W3MoTe8 (space group Pmm2)
functional: DFT-PBE
remark: doubtful: it includes the strain energy of another functional's geometry
heat of formation: -0.1 eV atom⁻¹

Al3Y5N8 (space group C2/m, monoclinic)
functional: DFT-r2SCAN
electron effective mass: 0.34 m_e